Calculated properties

melt-quenched amorphous InGaZnO4 (quench rate 270 K/ps), In atom (with a share of the trapped electrons; neighbours O at 2.17, 2.24, 2.25 and 2.55 Å; nearest metal In at 2.86 Å; 0.99 Å from the defect) at an O vacancy (charge 0; the missing O was bonded to 2 In and 1 Ga; nearest metals In at 1.0 Å, In at 2.2 Å, Ga at 2.9 Å, Ga at 3.4 Å and Zn at 3.7 Å) / HSE06 on r2SCAN geometries (remark: such values missed their lab check, which had only other elements; a learned potential made the glass; the structure isn't a minimum in HSE06) / ¹¹⁵In NQCC (C_Q): -242 MHz / electric field gradient asymmetry parameter: 0.40
diamond cubic Si, (Fe_i–H_i) defect complex, charge +2, spin 3/2, about Cs symmetry, nucleus: Si with 4 Si at 2.35 to 2.39 Å and 1 Fe at 2.81 Å, 2.81 Å from the atom with the most spin / DD-PBE0 on HSE06 geometries / Voronoi spin population of the atom: -0.006 electrons
[Ga(H2O)6]³⁺(aq) + C3H4N2(aq) ⇌ [Ga(C3H4N2)(H2O)5]³⁺(aq) + H2O, ligand, in any protonation state: imidazole / r2SCAN-D4/SMD//B3LYP-D4 with 12 explicit outer waters (remark: the same calculation in ωB97M-V/SMD missed its lab check; the method's mean absolute error on like measurements is 1.9 log units) / log10 of the stability constant at 25 °C: 3.5
β-Si3N4(10-10) slab capped with 4.5 NH2/nm² and 4.5 NH/nm², etch step (*N)3Si(NH2) + H2O(g) → (*N)2Si(NH2)(OH) + *NH (H2O breaking the Si-N back bond), 1.32 nm² supercell / rev-vdW-DF2//r2SCAN+rVV10 (remark: not checked against measurements) / energy change on adsorption of the intact reactant (negative if bound): -0.59 eV / energy change on forming the product from the separated reactants at the most favourable site identified: -0.51 eV
a parallel bilayer of InSe midway between AbbA BccB and AbbA CaaC stacking, at +2% biaxial strain, sites lettered from the bottom, anions in capitals / optB86b-vdW (remark: not checked against measurements; sensitive to the choice of valence shells) / sliding energy measured from the AbbA BccB registry: 23.12 meV per unit cell / vertical distance between the nearest atomic planes of adjacent layers: 3.124 Å
gas-phase BHCl fragmenting into BH and atomic chlorine / r2SCAN-D4//ωB97X-D3(BJ) (remark: not checked against measurements) / bond dissociation energy D_0: 4.97 eV
gaseous Nb(SH)4, name: tetrakis(sulfanyl)niobium / ωB97M-V without VV10//ωB97X-D3(BJ) / electric dipole moment: 1.23 D
a free-standing (001) film of 10 cation layers cut from rutile (P42/mnm) GeO2, bare / r2SCAN+rVV10 (remark: not checked against measurements) / average bond length in cation layer 1 from the surface (averaged over both surfaces): 1.791 Å / average bond length in cation layer 2 from the surface (averaged over both surfaces): 1.933 Å / average bond length in cation layer 3 from the surface (averaged over both surfaces): 1.887 Å / average bond length in cation layer 4 from the surface (averaged over both surfaces): 1.893 Å / average bond length in cation layer 5 from the surface (averaged over both surfaces): 1.886 Å